Simulation summary

| Crystal | Space group | System | Theory | Remark | Calculated band-gap energy [eV] | expt. |
|---|---|---|---|---|---|---|
| MoTaTi2C3 | P-1, triclinic | biaxially strained by +1% in the (010) plane | HSE06 | - | 0.00 | - |
| TiSSe | I212121, orthorhombic | - | HSE06 | - | 1.68 | - |
| Ir3Si | I4/mcm, tetragonal | biaxially strained by +4.5% in the (001) plane | HSE06 | - | 0.00 | - |
| Sn3La4 | R-3, rhombohedral | with the lattice vectors of La4Zn3 | HSE06 | - | 0.00 | - |
| TaB2 | P6/mmm, hexagonal | with the lattice vectors of CrB2 | WC | - | 0.00 | unstrained TaB2 (phase not stated): band gap 0 eV (metallic, no gap) |
| Al3BAs4 | Cm, monoclinic | - | HSE06 | - | 1.54 | - |
| Zn5FeY | P4/mmm, tetragonal | - | PBEsol | not the ground state | 0.00 | - |
| RuLuCa2O6 | P4/mmm, tetragonal | - | r²SCAN | - | 0.00 | - |
| C2H2N2Se | Pnma | - | HSE06+D3(BJ) | - | 2.62 | - |
| Li3SbO4 | C2/m, monoclinic | - | QSGW | - | 6.19 | - |
| Cu4MgCaSr2Sb4 | C2/m, monoclinic | ε_biax = +1% in the (001) plane, all other strains zero | r²SCAN | - | 0.00 | - |
| V6SnPb | Pm-3 | on the lattice of V6AlSn | HISS | - | 0.00 | - |